When neutral antisite chromium on the niobium sublattice in NbCr (space group Pm-3m) (Cr-rich environment, 32 atoms per supercell) is calculated with r²SCAN-L (remark: doubtful: it includes the strain energy of another functional's geometry), the energy of formation is 0.67 eV.
When a neutral nickel vacancy (site 3 of 3) in Fe2Pt3Ni3 (space group Pmmm) (calculated in a cell of 32 atoms) is calculated with PBEsol+DMFT, the maximum long-time d-shell magnetic moment in the paramagnetic phase is 2.791 μ_B and the instantaneous d-shell moment (maximum over sites) is 2.957 μ_B.
We ran HSE06+D3 on an ultrathin sheet of Sn2Mo2S5Se3 (space group Cm) (1-layer slab) and found that its average nearest-neighbor distance ⟨dNN⟩ is 2.445 Å, its z_max − z_min of the atomic positions is 4.144 Å, its a-axis lattice constant is 3.399 Å and its b lattice parameter is 12.21 Å.
When MgSnAt4 (space group C2/m) is calculated with rVV10, the calculated E_gap is 1.41 eV.
When Sn4S5Te3 (space group P3m1) is calculated with r²SCAN+D3(BJ), the a-axis lattice constant is 3.818 Å and the c-axis length is 24.94 Å.
When the (001) surface of Fe4Pt3Pd2 (space group C2/m) (7.7 Å film) is calculated with BEEF-vdW, the work function φ is 5.04 eV.
When neutral antisite tellurium on the molybdenum sublattice (next to 5 S and 1 Te) in WMoS3Te (space group Pm) (24-site supercell, all Δμ = 0 relative to the elemental phases) is calculated with vdW-DF2 (remark: doubtful: it includes the strain energy of another functional's geometry), the energy of formation is 7.38 eV.
When the (001) surface plane of Ag6Al (space group I4/mmm) (13.5 Å thick film) is calculated with GGA-PBEsol, the work function φ is 4.29 eV.
When the (11-20) surface plane of anti-CdI2-type CTa2 (4.6 Å thick film) is calculated with r2SCAN meta-GGA, the surface energy σ is 3.60 J m⁻².
We ran OFR2 on the (11-20) surface plane of RhNiSi4 (space group R-3m) (7.8 Å thick film) and found that its work function φ is 4.88 eV.
When Hf6Sn2Ge (space group P-62m) is calculated with r2SCAN meta-GGA, the ΔEf is -0.52 eV per atom.
We ran EAM (force field) on Cu3NiAl6 (space group Amm2) (remark: doubtful: it relaxed to a cell whose proportions differ from the given one's by over 8%) and found that its arithmetic mean of the Voigt and Reuss shear moduli is 35.94 GPa, its VRH-averaged elastic modulus E is 96.26 GPa, its frequency of the highest optical mode at Γ in the computed cell is 300.8 cm^-1, its Hill-averaged Poisson ratio is 0.339, its speed of sound (longitudinal, polycrystalline) is 5.673 km s⁻¹ and its polycrystalline transverse sound velocity is 2.799 km s⁻¹.
When silicon-site arsenic (site 3 of 4) in SnGe5Si2 (space group P3m1) (6.25% As substitution) is calculated with rMS-RPBEl, the D(E) averaged from about 0.4 eV below to about 0.4 eV above EF is 0.135 states/eV per atom.
We ran r²SCAN+D3(BJ) on the (100) surface of RbLiWO4 (space group I-4) (14.4 Å film) and found that its VBM depth below vacuum is 7.27 eV.
We ran HSE06 hybrid DFT on a neutral Zn vacancy in Hf4ZnGaN2 (space group P-6m2) (32-atom cell) and found that its D(E) averaged from about 0.4 eV below to about 0.4 eV above EF is 0.314 states/eV per atom.
When the (001) surface plane of Ta2NbW3Mo6 (space group Immm) (20.1 Å thick film) is calculated with GGA-PBEsol, the work function φ is 4.64 eV.
We ran HSE06 hybrid DFT on Co4Ni2Pt3Cu (space group Cm) (remark: doubtful: it includes the strain energy of another functional's geometry) and found that its ΔEf is -0.23 eV per atom.
We ran BEEF-vdW on Ag substituting for Ni (4-fold site) in Y2RuNi3Si4 (space group P-4m2) (1 in 12) (remark: doubtful: it includes the strain energy of another functional's geometry) and found that its substitution energy E_sub is 1.59 eV.
We ran HSE12s on the (100) surface plane of ZrNbGa (space group I4/mmm) (3.8 Å thick film) and found that its work function φ is 3.66 eV.
When oxygen-site sulfur in FrYO2 (space group P63/mmc) (1 in every 16 substituted) is calculated with HSE06 hybrid DFT (remark: doubtful: it includes the strain energy of another functional's geometry), the substitution energy E_sub is 1.67 eV.
We ran MACE-MPA-0 (machine-learned potential) on the (110) surface plane of YB6 (space group Pm-3m) (14.4 Å thick film) and found that its surface energy σ is 2.13 J m⁻².
We ran TPSS on BaMgIn2Ga2 (space group P-3m1) and found that its D(E) averaged from about 0.4 eV below to about 0.4 eV above EF is 0.493 states/eV per atom.
We ran r²SCAN+rVV10 on oxygen-site phosphorus (site 1 of 3) in BaTiV2O8 (space group C2/m) (1 in every 32 substituted) and found that its net μ_spin per cell is 1 μ_B and its maximum local spin moment is 0.184 μ_B.
When the (110) surface plane of MgRuNiAl (space group F-43m) (16.8 Å thick film) is calculated with r²SCAN+rVV10 (remark: doubtful), the D(E) averaged from about 0.2 eV below to about 0.2 eV above EF is 0.550 states/eV per atom.
When a neutral Se-on-S antisite in Hg4SSe3 (space group Pmm2) (32-atom cell, from the pure elements) is calculated with r2SCAN meta-GGA, the energy of formation is -0.06 eV.
When sulfur-site selenium (3-fold site) in SrMo6S8 (space group R-3) (1 in every 16 substituted) is calculated with OFR2, the D(E) averaged from about 0.4 eV below to about 0.4 eV above EF is 0.505 states/eV per atom.
When a slab model of the (110) surface of FeP4 (thickness ~9 Å, Sb replacing the outermost P atoms) is calculated with r2SCAN meta-GGA, the VBM depth below vacuum is 4.66 eV.
When selenium-site aluminum in Cs2SeF2Cl4 (space group I4/mmm) (1 in every 4 substituted) is calculated with AM05, the calculated max. energy gap near EF is 2.498 eV and the calculated E_LUMO − E_HOMO is 0.000 eV.
We ran GGA-PBEsol on the (010) surface of MgIrP (space group P21/c) (5.2 Å film) and found that its calculated E_gap is 0.00 eV.
We ran r2SCAN meta-GGA on aluminum-site germanium (next to 1 Ni and 7 Ru) in Ru6NiAl7 (space group R-3) (1 in every 14 substituted) and found that its D(E) averaged from about 0.4 eV below to about 0.4 eV above EF is 0.596 states/eV per atom.
When the (100) surface plane of CuO (space group I4/m) (10.3 Å thick film) is calculated with r2SCAN meta-GGA, the surface energy σ is 0.58 J m⁻².
We ran r2SCAN meta-GGA on the (100) surface plane of phi-AgIn2 (6.8 Å thick film) and found that its calculated E_gap is 0.00 eV. When bulk AgIn2 (C16, I4/mcm) is measured, the band gap is 0 eV (a metal, no gap).